| Crystal | Symmetry | Theory | Atomic volume [Å^3/atom] |
|---|---|---|---|
| Ag2 Cu1 Se4 Sn1 | I-42m, #121 | DFT-PBEsol | 25 |
| Ca1 Ir1 P1 | P2_13, #198 | DFT-r2SCAN | 20 |